* isolated neutral Lu–Lu atom pair, unrestricted formalism, lowest electronic state obtained: scalar-relativistic MP2 (remark: unlike r2SCAN's) net number of unpaired spins (1.2 Å apart) 0.00, net number of unpaired spins (1.8 Å apart) 0.00